DFT results

Formula	Space group	Method	Remark	Lowest optical phonon at the zone centre (negative if imaginary) [cm⁻¹]
CaMnTe2O8	C2/m	PBEsol	doubtful: two programs disagree under PBEsol	88.28